Calculated properties

1. antipolar orthorhombic (Pbca) HfO2 with In on 18.8% of the cation sites and compensating vacancies on 4.69% of the O sites, stress-free, one quasi-random Hf26In6O61 cell: HSE06 on r²SCAN+rVV10 geometries (remark: not checked against measurements) calculated VBM–CBM gap (counting any defect levels) 4.50 eV
2. gas-phase reaction Co2(CO)8 → Co2(CO)7 + CO: ωB97M(2)//PBE0-D3(BJ) (remark: not checked against measurements; far from the other functionals; a ground state's spin is unsure) ΔH_298K of reaction 217.9 kJ mol⁻¹